First-principles data

Formula  Space group  System  Theory  Remark  Surface energy per unit area [J/m^2]
SrGeTeS$_{6}$  P312  (11$\bar{2}$0)-oriented surface, 9.5 Å film  GGA-PBE  doubtful: the cells may differ in a second way, such as a distortion that only some of them made, so their differences needn't come from the stated change  -0.2